Simulation summary

Am2Ge (space group P-62m) was studied in DFT (r2SCAN), where its Am 6d PDOS per atom integrated over occupied states equals 1.8, its barycentre of the filled part of the Am 6d band referenced to the Fermi energy equals -2.18 eV, its Am 5f PDOS per atom integrated over occupied states equals 6.7, its barycentre of the filled part of the Am 5f band referenced to the Fermi energy equals -0.75 eV, its Ge 4s PDOS per atom integrated over occupied states equals 1.2 and its barycentre of the filled part of the Ge 4s band referenced to the Fermi energy equals -7.91 eV.